First-principles data

| formula | space group | system | functional | remark | result |
|---|---|---|---|---|---|
| amorphous indium zinc oxide with an atomic In:Zn ratio of 1:2 | - | O atom (of a hydroxyl; neighbours In at 2.17 Å (which has 6 O), In at 2.18 Å (6 O), Zn at 2.19 Å (4 O); H at 0.970 Å; 0.97 Å from the defect) at an O vacancy holding two H (charge +2; as one H on metal and a hydroxyl; the missing O was bonded to 1 In and 3 Zn; nearest metals Zn at 1.7 Å, In at 1.9 Å, Zn at 2.2 Å, Zn at 2.7 Å and In at 3.3 Å) | LAK ΔSCF on r2SCAN geometries | a learned potential made the glass; without the cell's charged background, about 0.2 eV higher per unit of positive charge | core-level O 1s binding-energy shift (relative to its element's mean in the defect-free film) 2.12 eV |
| ordered Hf0.5Zr0.5O2 | Pc, no. 7 | V_O-W_Hf, polar orthorhombic phase, Hf and Zr in alternate (001) planes, charge +3, spin 1/2, on the O site with 2 Hf and 2 Zr at a mean 2.19 Å, about C1 symmetry, nucleus: O with 1 W at 1.81 Å, 1 Hf at 2.38 Å and 1 Zr at 2.40 Å, 1.81 Å from the atom with the most spin | r2SCAN on HSE06 geometries | in a test radical the isotropic part was over 25% off the all-electron value | isotropic ¹⁷O hyperfine coupling a 3.09 MHz; axial ¹⁷O hyperfine coupling b (A∥ = a + 2b) -1.99 MHz |
| gas-phase protolysis B(CH3)3 + CH3C(O)OH → B(CH3)2(OC(CH3)(O)) + CH4 | - | - | ωB97X-D3(BJ) | - | B-C distance (reacting bond in the first reactant) 1.58 Å; B-C Mayer bond order (reacting bond in the first reactant) 1.19; Hirshfeld charge on the B in the first reactant 0.20 e; H-O distance (reacting bond in the second reactant) 0.97 Å; H-O Mayer bond order (reacting bond in the second reactant) 0.95 |
| beta-silicon nitride | - | point defect Ir_i, charge +1, spin 1, about S6 symmetry, nucleus: Ir with 6 N at 2.46 Å and 6 Si at 2.81 Å, part of the defect and with the most spin | hybrid DFT (HSE06) | transition-metal guests' couplings missed their lab check; the orbital term is left out, and may be large; the isotropic part lacks core polarization; in a test radical the isotropic part was over 25% off the all-electron value | axial ¹⁹³Ir hyperfine coupling b (A∥ = a + 2b) -7.51 MHz |
| reactant complex of the gas-phase ligand exchange Cu(acac)2 + SiH2I2 → Cu(acac)I + SiH2IOC(CH3)(CHC(CH3)(O)) | - | doublet; acac: acetylacetonate | PBE0-D3(BJ)//ωB97X-D3(BJ) | not checked against measurements | enthalpy at 298 K relative to the separated reactants -27.2 kJ/mol |
| the aqueous cleavage of the Si-N bond of SiF3-NHSiH3 (a cluster model of silicon nitride) by water | - | 1 further explicit water, in pure water, associative path | ωB97M-V/SMD//B3LYP-D4 | this method missed its lab check; ωB97M-V's Si-N barriers are far below those from measured etch rates | gas-phase electronic part of the Gibbs energy barrier at 25 °C 54.0 kJ/mol; continuum solvation part of the Gibbs energy barrier at 25 °C -56.9 kJ/mol; zero-point part of the Gibbs energy barrier at 25 °C 14.7 kJ/mol; thermal enthalpy part of the Gibbs energy barrier at 25 °C -8.1 kJ/mol; entropic (-TΔS) part of the Gibbs energy barrier at 25 °C 53.2 kJ/mol |
| reaction Ru(Me-amd)2(CO)2* → Ru(CH3NC(CH3)NCH2)(Me-amd)(CO)2* + H* on Ru(0001) precovered with 5.7 NH per nm² | - | 1.59 nm² cell, Me-amd: N,N'-dimethylacetamidinate | harmonic transition-state theory on RPBE//rev-vdW-DF2 | may be too fast, as any rise to the separated fragments isn't counted; the reactant is unbound in this method, so this means little | log10 of the forward rate constant in s⁻¹ (200 °C) 8.7; log10 of the forward rate constant in s⁻¹ (300 °C) 9.5; log10 of the forward rate constant in s⁻¹ (400 °C) 10.1 |
| aqueous cleavage of the Si-O bond of Si(OH)3-OH by water (helped by ethylenediamine) | - | 3 extra explicit H2O, [etchant] = 1 M, associative pathway | ωB97M-V/SMD//B3LYP-D4 | this method missed its lab check | Gibbs energy barrier at 25 °C (largest rise from the reactants or any minimum reached first) 51.3 kJ/mol; log10 of the Eyring rate per bond in s⁻¹ (25 °C, 1 mol/L of etchant) 3.8; log10 of the second-order Eyring rate constant per bond in L mol⁻¹ s⁻¹ (25 °C, dilute limit) 3.8 |